compound & space group & system & functional & remark & result \\
\hline
CaMg & R-3m & - & GGA-PBE & - & ΔH_f 0.06 eV atom⁻¹ \\
HfZrN (100) & Pmn2_1 & thickness t = 4.9 Å & LDA & - & N(E) within ~0.2 eV of E_F 0.926 states/eV per atom \\
TaWS4 & C2/m & two-dimensional crystal, 2-layer & PBE+D3(BJ) & - & N(E) within ~0.2 eV of E_F 0.439 states/eV per atom \\
Hg3S2Te (11-20) & P3m1 & thickness t = 6.6 Å & HSE06 & - & CBM depth below vacuum 4.26 eV \\
GaSe & C2/m & two-dimensional crystal, 1 ML & rev-vdW-DF2 & - & harmonic average of the effective mass of holes over crystal directions 0.933 mₑ \\
MnP-type PdSi & Pnma & (100) surface, 13.9 Å film & GGA-PBEsol & - & work function 4.95 eV \\
Sr2Ni2SiGe & Pmm2 & - & GGA-PBE & - & N(E) within ~0.4 eV of E_F 0.815 states/eV per atom \\
WMn & Cmm2 & (010) surface, 4.2 Å film & r²SCAN & doubtful & work function 4.78 eV \\
SnS (010) & Pnma & thickness t = 6.0 Å & GGA-PBEsol & - & mean nearest-neighbor separation 2.493 Å; height difference between the highest and lowest nuclei in the film 3.688 Å; shortest interatomic distance 2.421 Å \\
MoN & P31c & C_N (site 2 of 2), 1 in every 16 substituted & LDA & - & a-axis lattice constant 5.656 Å; c-axis length 5.591 Å; average distance from the dopant site to its 6 nearest neighbors 2.137 Å; ΔV_atom/V_atom 0.181 % \\
InGaAl2N4 & P3m1 & (11-20) surface, 6.5 Å film & HSE06@PBE & - & computed energy band gap 2.40 eV \\
TiTaSi4 (001) & P2/c & thickness t = 4.1 Å & GGA-PBEsol & - & N(E) within ~0.2 eV of E_F 0.629 states/eV per atom \\
Sn3PtSe8 & P-3m1 & - & r2SCAN+rVV10 & - & a-axis lattice constant 3.801 Å \\
SrGa2 & P6/mmm & Ba substituting for Sr, 1 in 8 & vdW-DF-C09 & - & N(E) within ~0.4 eV of E_F 0.426 states/eV per atom \\
MgHfTa2O8 & P2 & neutral Li interstitial, 24-atom cell, from the pure elements & PET-OMat-S+D3(BJ) (machine-learned potential) & - & ΔE_f -0.71 eV \\
K4HgP2 & R-3m & Sr_K (10-fold site), 1 in every 16 substituted & r²SCAN & - & computed largest E_g near the Fermi energy 1.240 eV; computed gap between the highest occupied and lowest unoccupied levels 0.000 eV \\
NbMoS2Se2 & P-6m2 & - & LDA & doubtful & N(E) within ~0.4 eV of E_F 0.404 states/eV per atom \\
Zn3GeO4 (11-20) & R3m & thickness t = 6.8 Å & PBEsol+D3(BJ) & - & CBM depth below vacuum 4.38 eV \\
Zn6SSe4Te & P3m1 & Zn_i (q = 0), supercell size: 36 atoms, reference: pure elements & GGA-PBEsol & - & ΔE_f 2.22 eV \\
SnGeS2Se2 & Pm & two-dimensional crystal, 1 ML & GGA-PBEsol & doubtful & ionization potential 6.12 eV \\
ZrAl3 & C2/m & Zn_Al (site 3 of 3), 1 in every 24 substituted & GGA-PBE & - & N(E) within ~0.4 eV of E_F 0.267 states/eV per atom \\
Co3NiSi8 & Pm-3m & As substituting for Si, 1 in 16 & GGA-PBEsol & - & substitution energy E_sub 0.88 eV \\
InGa2Al2As5 & R3m & - & GGA-PBE & - & ΔH_f -0.36 eV atom⁻¹ \\
KBi2 & Fd-3m & - & LAK & doubtful: the k-mesh, or the interpolation on it, may be too coarse & N(E) within ~0.4 eV of E_F 0.248 states/eV per atom \\
MoPt2Si3 & Pmc21 & - & GGA-PBE & - & N(E) within ~0.4 eV of E_F 0.220 states/eV per atom \\
Y2ScInN4 (010) & Cm & thickness t = 6.8 Å & PET-MAD-S 1.6 (machine-learned potential) & - & surface energy γ 2.15 J/m2 \\
PbI2 & Cmce & two-dimensional crystal, 1 ML & rSCAN & - & harmonic average of the effective mass of holes over crystal directions 1.153 mₑ \\
1T-TaS2 & - & Bi_Ta, x_Bi = 11.1% & r2SCAN+D3(BJ) & doubtful: the cells may differ in a second way, such as a distortion that only some of them made, so their differences needn't come from the stated change & N(E) within ~0.4 eV of E_F 0.298 states/eV per atom \\
cubic BaTiO3 & Pm-3m & neutral Ba vacancy, 35-atom cell & GGA-PBEsol & - & average nearest-neighbor outward relaxation at the defect site 0.039 Å; maximum host-atom displacement 0.083 Å \\
Pt6TeSe10S & - & sheet & HSE06 & doubtful & ionization potential 5.97 eV \\
NiAl6 & R-3m & - & r²SCAN & - & N(E) within ~0.2 eV of E_F 0.369 states/eV per atom \\
Mg2SnGeO6 & R3 & Sn_Ge (q = 0), 40-atom simulation cell & PBE0@PBE & - & computed largest E_g near the Fermi energy 5.341 eV; computed gap between the highest occupied and lowest unoccupied levels 5.341 eV \\